Within r²SCAN, the scandium nickel germanide Sc6Ni5Ge in Cmmm, No. 65 is found to have an EFG tensor eigenvalue Vzz for Ge of -1.01 ×10²¹ V/m², an electric field gradient asymmetry η at the germanium nucleus of 0.52, a Ge NQCC (absolute value) of 4.77 MHz and a highest Ge NQR frequency of 0.777 MHz.